clean m-HfO2(-111), recoil ejection of O from the surface, O knocked outward at 0° to the surface normal, starting 1.94 Å below the highest atom, 4 O-Hf bonds to the substrate, 1.31 nm² supercell at 0 K by r²SCAN molecular dynamics (remark: not checked against measurements) => critical recoil energy 13.2 eV, recoil threshold energy normalised by the frozen-atom removal energy 1.38
amorphous SiO2 with 4.1 OH per nm², reaction O-H* + O-V(NMe2)3* → (O)2V(NMe2)2* + HNMe2 (later ligand exchange; following O-H* + V(NMe2)4 → O-V(NMe2)3* + HNMe2; the grafted V is bonded to one O of the surface), 1.45 nm² cell by transition-state theory on r²SCAN+rVV10 (remark: this method missed its lab check on barriers; a higher saddle may lie on the way; one patch of a glass that a learned potential made; the products lie above the transition state) => log10[k(100 °C)/s⁻¹] 6.6, log10[k(200 °C)/s⁻¹] 7.8, log10[k(300 °C)/s⁻¹] 8.6, log10[k(400 °C)/s⁻¹] 9.1
gaseous RuH2(CO)4, name: tetracarbonyldihydridoruthenium by binary-encounter-Bethe (BEB) theory on G0W0 levels//ωB97X-D3(BJ) (remark: not checked against measurements) => electron-impact total ionization cross section (TICS) at 70 eV 17.8 Å², electron-impact total ionization cross section (TICS) at 100 eV 18.0 Å², electron-impact total ionization cross section (TICS) at 200 eV 15.2 Å², electron-impact total ionization cross section (TICS) at 500 eV 9.40 Å², electron-impact total ionization cross section (TICS) at 1000 eV 5.82 Å²
corundum (Al2O3), nearest-neighbor C_Al–Y_Al pair, charge state +2, total spin 1/2, approximate point group C1 by HSE06 => total aluminum spin population -0.02 electrons, total carbon spin population 0.00 electrons, total oxygen spin population 1.02 electrons, total yttrium spin population 0.00 electrons
non-crystalline In–Ga–Zn oxide with [In]:[Ga]:[Zn] = 1:4:1, Ga atom (bonded to 4 O; 3.18 Å from the defect) at an O vacancy (charge 0; the missing O was bonded to 1 In and 2 Ga; nearest metals In at 1.2 Å, Ga at 1.6 Å, Ga at 3.2 Å, Ga at 3.3 Å and Ga at 3.4 Å) by r²SCAN (remark: such values missed their lab check; a learned potential made the glass; includes a lasting rearrangement of the glass) => C_Q (e²qQ/h) of ⁷¹Ga -17.4 MHz, ηQ 0.65
distorted form of the adsorbate-free c-TaN(100) surface, surface N atom (bonded to 5 Ta, and to Co of the adsorbate; 0.5 Å below the adsorbate-free surface's top heavy atom) beside intact adsorbed CoCp2, adsorbed at a surface density of 0.65 × 10¹⁴ per cm² by RPBE ΔSCF on r²SCAN+rVV10 geometries (remark: its lab check passed, but had no case like this; the thin slab distorts; the surface is metastable, as it has a lower form; partly dissociated, with a bond stretched by over 18%; the slab is probably too thin, so it may be 0.4 eV off) => binding energy of the N 1s photoemission line (zero at the Fermi level, calibrated using one measured line) 397.75 eV, N 1s core-level shift with respect to the substrate line -0.70 eV
the reaction cod* → cyclo[CH2CH2CHCHCH2CHCHCH]* + H* on Al/Cu-terminated η2-CuAl(001) (axes b < c < a), cod: 1,5-cyclooctadiene by optB88-vdW//rev-vdW-DF2 (remark: the same calculation in rev-vdW-DF2 missed its lab check) => energy barrier for the surface reaction from the adsorbed initial state 0.94 eV, apparent activation barrier, referenced to the gas-phase reactant -0.59 eV
polar orthorhombic (Pca21) Hf0.75Zr0.25O2 with Ga on 12.5% of the cation sites and compensating vacancies on 3.12% of the O sites, stress-free, one quasi-random Hf21Zr7Ga4O62 cell, single domain, axis 1 the long one and 3 along the polarization as counted from fluorite by r²SCAN+rVV10 => clamped-ion e33 0.43 C/m², piezoelectric tensor component e33, internal-displacement contribution -1.75 C/m², elastic stiffness coefficient C33, clamped-ion contribution 443 GPa